DFT results

At the harmonic transition-state theory on optB88-vdW//rev-vdW-DF2 level, MoBr2* → MoBr* + Br* on O-precovered, Si-terminated tetragonal MoSi2(112) (12.1 O/nm²) (cell cross-section 1.24 nm^2) (remark: the same calculation in rev-vdW-DF2 missed its lab check on clean surfaces' barriers; the surface itself rearranges; the layer rearranges into a higher form than its reference, and a lower one may exist; the layer has a lower arrangement that the search missed; the saddle has no imaginary mode on a rigid slab; may include a further rebuilding of the surface; the products may have a lower form, or attract) shows a log10 of the reverse rate coefficient in s⁻¹ per surface site at 300 °C, for unit coverages of the reacting species of 7.6. According to harmonic transition-state theory on r2SCAN+rVV10//rev-vdW-DF2, H2(ads) → 2 H(ads) on Mo(110) with 10.7 preadsorbed F atoms per nm² (cell cross-section 1.12 nm^2) (remark: the same calculation in rev-vdW-DF2 missed its lab check on clean surfaces' barriers; the layer has a lower arrangement that the search missed) has a log10 of the reverse rate coefficient in s⁻¹ per surface site at 300 °C, for unit coverages of the reacting species of 4.5 and a log10(s_r) at 300 °C, with s_r the reactive sticking coefficient without blocking by the layer of -0.6. At the harmonic transition-state theory on optB88-vdW//rev-vdW-DF2 level, the reaction Ru(CH2CHCHCH2)(PhEt)* → Ru(cyclo[C(CHCH3)CHCHCHCHCH])(CH2CHCHCH2)* + H* on Ru(10-11) (PhEt: ethylbenzene) (remark: the same calculation in rev-vdW-DF2 missed its lab check on barriers; a bond is so stretched that an adsorbate may be little more than its pieces; the barrier may be far too high, as the path may not begin at the reactant's lowest pose) shows a log10 of the reverse rate coefficient in s⁻¹ per surface site at 300 °C, for unit coverages of the reacting species of 1.2. According to harmonic transition-state theory on rev-vdW-DF2, the bond-breaking step O3* → O2* + O* on chlorine-precovered rhodium (111), 6.0 Cl nm⁻² (cell cross-section 1.01 nm^2) (remark: this method missed its lab check on clean surfaces' barriers; the saddle has no imaginary mode on a rigid slab; the saddle is mainly another motion than the bond's breaking) has a log10 of the reverse rate coefficient in s⁻¹ per surface site at 300 °C, for unit coverages of the reacting species of -5.6 and a log10(s_r) at 300 °C, with s_r the reactive sticking coefficient without blocking by the layer of 0.0. At the harmonic transition-state theory on r2SCAN+rVV10//rev-vdW-DF2 level, cyclo[CH(SiI3)CHCHCHCH](ads) → Cp(ads) + SiI3(ads) on the Si-terminated (111) surface of C54-TiSi2 (remark: the same calculation in rev-vdW-DF2 missed its lab check on barriers; the surface itself rearranges; a lower path, on which other bonds change too, may exist) shows a log10 of the reverse rate coefficient in s⁻¹ per surface site at 300 °C, for unit coverages of the reacting species of -3.5.